| Formula | Symmetry | System | Theory | Result |
|---|---|---|---|---|
| Ag2 Cu3 Ni1 Sn2 | Pm, #6 | - | PET-OMat-S (machine-learned potential) | lowest zone-centre optic mode frequency (negative when imaginary) 54.11 1/cm |
| Mg2 S1 Te1 | P3m1, #156 | (11-20) biaxial strain, ε = -2% | DFT-PBEsol | lowest zone-centre optic mode frequency (negative when imaginary) 57.93 1/cm |
| rutile-type ZrO2 | P42/mnm | - | DFT-PBEsol | lowest zone-centre optic mode frequency (negative when imaginary) 112.2 1/cm |
| Ag1 Al2 Cu1 | P3m1, #156 | - | MACE-MPA-0 (machine-learned potential) | lowest zone-centre optic mode frequency (negative when imaginary) 70.47 1/cm |
| NaCaLaCl6 | P312 | - | AM05 | lowest zone-centre optic mode frequency (negative when imaginary) 29.81 1/cm |
| Ga2 Se1 Te1 | R3m, #160 | (0001) biaxial strain, ε = -1.5% | DFT (LDA) | lowest zone-centre optic mode frequency (negative when imaginary) 50.37 1/cm |
| cubic perovskite cesium magnesium fluoride | - | - | DFT-r2SCAN | lowest zone-centre optic mode frequency (negative when imaginary) 157.3 1/cm; direction-averaged optical dielectric constant 2.373; orientationally averaged refractive index in the long-wavelength limit 1.541; refractive index difference n$_e$ − n$_o$ 0.000 |
| F1 Mg2 Sc1 Se3 | P-6m2, #187 | (0001) biaxial strain, ε = +3% | DFT-PBEsol | lowest zone-centre optic mode frequency (negative when imaginary) 79.47 1/cm; direction-averaged optical dielectric constant 7.870; orientationally averaged refractive index in the long-wavelength limit 2.805 |
| Co5 Cu1 Ni2 | P3m1, #156 | - | PET-OMat-S (machine-learned potential) | lowest zone-centre optic mode frequency (negative when imaginary) 52.82 1/cm |
| K2HgTiTe4 | I-42m | - | DFT-PBE | lowest zone-centre optic mode frequency (negative when imaginary) 30.35 1/cm |
| Co2NI | P-4m2 | - | DFT-PBEsol | lowest zone-centre optic mode frequency (negative when imaginary) 70.71 1/cm |
| Co2 Ni1 Ru1 Si8 | P2/m, #10 | - | SevenNet-l3i5 (machine-learned potential) | lowest zone-centre optic mode frequency (negative when imaginary) 14.83 1/cm |